- AsAuO₂ in P2₁/m, -0.8% isotropic strain within the (001) plane: r2SCAN (remark: doubtful: this method may have relaxed the cell to another structure than the given one) lowest optical phonon at the zone centre (negative if imaginary) 64.70 cm⁻¹, mean electronic relative permittivity 6.280
- Cs₂F₆GaNa in Fm3̄m: SevenNet-0 (machine-learned potential) lowest optical phonon at the zone centre (negative if imaginary) 75.23 cm⁻¹
- N₃Sb₂Ta in P4/mmm: HSE06 lowest optical phonon at the zone centre (negative if imaginary) -209.4 cm⁻¹
- Cd₂HgS₂Te in P3m1: Stillinger-Weber (force field) lowest optical phonon at the zone centre (negative if imaginary) 47.36 cm⁻¹
- SbSc₄Te₄ in C2/m, [001] axis strained by -3%, remaining dimensions unchanged: r2SCAN lowest optical phonon at the zone centre (negative if imaginary) 66.56 cm⁻¹
- TiPtSSe3 in Pm, +0.75% biaxial strain in the (100) plane: r2SCAN+D3(BJ) lowest optical phonon at the zone centre (negative if imaginary) 90.99 cm⁻¹
- AuIn₂Pt in P3̄m1: PET-OMat-S (machine-learned potential) lowest optical phonon at the zone centre (negative if imaginary) 71.62 cm⁻¹
- CrFeCoPb in F-43m: r2SCAN (remark: doubtful: the cells may be in different spin or electronic states, so their differences needn't come from the stated change) lowest optical phonon at the zone centre (negative if imaginary) -35.66 cm⁻¹
- Mg₂NaP₂Rb in P4mm: PET-MAD-S 1.6+D3(BJ) (machine-learned potential) lowest optical phonon at the zone centre (negative if imaginary) 92.03 cm⁻¹
- In5GaAsPSb4 in Cm, +0.5% uniaxial strain along [100]: PET-MAD-S 1.6 (machine-learned potential) lowest optical phonon at the zone centre (negative if imaginary) 37.24 cm⁻¹
- HfRuCoAl in F-43m: HSE06 lowest optical phonon at the zone centre (negative if imaginary) 207.7 cm⁻¹
- Cd2Zn4Se4STe in P1, on the lattice of Mg2Zn4Se4STe: PBEsol lowest optical phonon at the zone centre (negative if imaginary) 40.66 cm⁻¹
- Ge3C in R3m: PET-OMAD-S (machine-learned potential) lowest optical phonon at the zone centre (negative if imaginary) 80.53 cm⁻¹
- Au₂Ti₅V in P4̄m2: PBEsol lowest optical phonon at the zone centre (negative if imaginary) 105.8 cm⁻¹, resistivity from phonons at 300 K (in the basal plane) 27.71 μΩ cm, resistivity from phonons at 300 K (along c) 42.17 μΩ cm, electron-phonon coupling constant λ 0.284, electrons' mean free path at 300 K 4.980 nm
- CSi₅ in P3m1: MEAM (force field) lowest optical phonon at the zone centre (negative if imaginary) 149.9 cm⁻¹
- Ga₂In₂Se₃Te in Cm: HSE06+D3(BJ) lowest optical phonon at the zone centre (negative if imaginary) 45.25 cm⁻¹
- LiCu3TiS4 in P-43m: r2SCAN lowest optical phonon at the zone centre (negative if imaginary) 82.85 cm⁻¹
- Sc₂Se₃ in C2/m: r2SCAN lowest optical phonon at the zone centre (negative if imaginary) 63.75 cm⁻¹
- N₂OS₃ in Cc: PBEsol+D3 lowest optical phonon at the zone centre (negative if imaginary) 68.56 cm⁻¹
- GaMgSe₂Te₂Tl in C2: r2SCAN lowest optical phonon at the zone centre (negative if imaginary) 50.73 cm⁻¹
- Cu₂NaRbSe₂ in P3̄m1: PBEsol lowest optical phonon at the zone centre (negative if imaginary) 44.60 cm⁻¹
- Cd₂Hg₃S₃Se₂ in Imm2, (001)-plane biaxial strain: +2.4%, cell clamped out of plane: PBEsol lowest optical phonon at the zone centre (negative if imaginary) 24.90 cm⁻¹
- NbRe₂Zr in P4/mmm, shear strain of +3.38% between the [100] and [001] directions: PBEsol lowest optical phonon at the zone centre (negative if imaginary) 126.0 cm⁻¹
- Cd2HgZnSe3S in Pmm2, +2.4% biaxial strain in the (001) plane: r2SCAN lowest optical phonon at the zone centre (negative if imaginary) 27.35 cm⁻¹